Simulation summary

Calculations on SnSiO3 in R-3 (at 600 kelvin) with r²SCAN+rVV10 yield an ω at 50% κ_ph accumulation of 57 1/cm and an ω at 90% κ_ph accumulation of 308 1/cm.